{"compound": "Mg2NbO3", "space_group": "Immm", "system": "on the lattice of Mg2VO3", "method": "HSE06", "DOS within ~0.4 eV of EF [states/eV per atom]": 0.268}
{"compound": "Ca8AgAu3", "space_group": "P422", "method": "r²SCAN+SOC", "remark": "doubtful", "DOS within ~0.4 eV of EF [states/eV per atom]": 0.697}